Computed values

With r2SCAN+rVV10, we obtain for Pd2BaSb (Pmmn) an absolute value of the nuclear quadrupole coupling constant of palladium of 203 MHz, a Pd NQR frequency ν_NQR (highest line) of 60.8 MHz, a Vzz(Sb) of -10.3 ×10²¹ V/m², an EFG asymmetry parameter η at the Sb site of 0.27, an absolute value of the nuclear quadrupole coupling constant of antimony of 136 MHz and a Sb NQR frequency ν_NQR (highest line) of 40.2 MHz.
With r2SCAN+rVV10, we obtain for EuRbSb (P4/nmm) an absolute value of the nuclear quadrupole coupling constant of europium of 98.2 MHz, a Eu NQR frequency ν_NQR (highest line) of 29.4 MHz, a Vzz(Sb) of 5.23 ×10²¹ V/m², an EFG asymmetry parameter η at the Sb site of 0.00, an absolute value of the nuclear quadrupole coupling constant of antimony of 68.6 MHz and a Sb NQR frequency ν_NQR (highest line) of 20.6 MHz.
Calculations on Cs3KCdCl6 (R-3c) with r2SCAN+rVV10 yield an absolute value of the nuclear quadrupole coupling constant of potassium of 3.14 MHz, a K NQR frequency ν_NQR (highest line) of 1.57 MHz, a Vzz(Cd) of -0.89 ×10²¹ V/m², an EFG asymmetry parameter η at the Cd site of 0.00, a Vzz(Cl) of 6.34 ×10²¹ V/m² and an EFG asymmetry parameter η at the Cl site of 0.07.
Calculations on Ca2LaSbN (P4/mmm) with r2SCAN yield an absolute value of the nuclear quadrupole coupling constant of lanthanum of 158 MHz, a La NQR frequency ν_NQR (highest line) of 33.9 MHz, a Vzz(Sb) of 6.14 ×10²¹ V/m², an EFG asymmetry parameter η at the Sb site of 0.00, an absolute value of the nuclear quadrupole coupling constant of antimony of 80.6 MHz and a Sb NQR frequency ν_NQR (highest line) of 24.2 MHz.
Calculations on ordered Hf0.5Zr0.5Cr2 (F222) with r2SCAN yield an absolute value of the nuclear quadrupole coupling constant of zirconium of 12.1 MHz, a Zr NQR frequency ν_NQR (highest line) of 3.54 MHz, a Vzz(Cr) of -1.67 ×10²¹ V/m², an EFG asymmetry parameter η at the Cr site of 0.79, an absolute value of the nuclear quadrupole coupling constant of chromium of 6.06 MHz and a Cr NQR frequency ν_NQR (highest line) of 3.33 MHz.
Calculations on Pb2Zn2Rb3Cs (Pm) with r2SCAN yield an absolute value of the nuclear quadrupole coupling constant of zinc of 34.7 MHz and a Zn NQR frequency ν_NQR (highest line) of 10.2 MHz.
With r2SCAN+U+rVV10, we obtain for CsDyMnCl6 (P312) an absolute value of the nuclear quadrupole coupling constant of manganese of 2.94 MHz, a Mn NQR frequency ν_NQR (highest line) of 0.883 MHz, a Vzz(Cl) of -4.37 ×10²¹ V/m², an EFG asymmetry parameter η at the Cl site of 0.64, an absolute value of the nuclear quadrupole coupling constant of chlorine of 8.63 MHz and a Cl NQR frequency ν_NQR (highest line) of 4.60 MHz.
Calculations on NpCa2Cs2S6 (C2/m) with r2SCAN+rVV10 yield an absolute value of the nuclear quadrupole coupling constant of calcium of 1.06 MHz and a Ca NQR frequency ν_NQR (highest line) of 0.226 MHz.
Calculations on Ga2AuPdBa (P4/nmm) with r2SCAN yield an absolute value of the nuclear quadrupole coupling constant of palladium of 53.0 MHz and a Pd NQR frequency ν_NQR (highest line) of 15.9 MHz.
With r2SCAN, we obtain for Na3AlB2O6 (P-3m1) an absolute value of the nuclear quadrupole coupling constant of boron of 2.72 MHz, a B NQR frequency ν_NQR (highest line) of 1.36 MHz, a Vzz(O) of -7.99 ×10²¹ V/m², an EFG asymmetry parameter η at the O site of 0.71, an absolute value of the nuclear quadrupole coupling constant of oxygen of 4.94 MHz and an O NQR frequency ν_NQR (highest line) of 1.37 MHz.
With r2SCAN, we obtain for Sc3NiPd2Al3 (P-62m) an absolute value of the nuclear quadrupole coupling constant of nickel of 10.2 MHz, a Ni NQR frequency ν_NQR (highest line) of 5.08 MHz, a Vzz(Pd) of 13.1 ×10²¹ V/m², an EFG asymmetry parameter η at the Pd site of 0.00, an absolute value of the nuclear quadrupole coupling constant of palladium of 208 MHz and a Pd NQR frequency ν_NQR (highest line) of 62.5 MHz.
Calculations on Ni3TaTi (C2/m) with r2SCAN yield an absolute value of the nuclear quadrupole coupling constant of tantalum of 603 MHz and a Ta NQR frequency ν_NQR (highest line) of 123 MHz.
With r2SCAN, we obtain for Mg2GaAl (C2/m) an absolute value of the nuclear quadrupole coupling constant of aluminum of 1.64 MHz and an Al NQR frequency ν_NQR (highest line) of 0.490 MHz.
With r2SCAN, we obtain for CuEuNdS3 (Pnma) an absolute value of the nuclear quadrupole coupling constant of copper of 11.4 MHz and a Cu NQR frequency ν_NQR (highest line) of 5.74 MHz.
With r2SCAN+rVV10, we obtain for AlSCl7 (trichlorosulfonium tetrachloroaluminate) (Pc) an absolute value of the nuclear quadrupole coupling constant of sulfur of 26.5 MHz and a S NQR frequency ν_NQR (highest line) of 13.3 MHz.
Calculations on SrNi2Ir (R-3m) with r2SCAN yield an absolute value of the nuclear quadrupole coupling constant of nickel of 3.20 MHz and a Ni NQR frequency ν_NQR (highest line) of 1.60 MHz.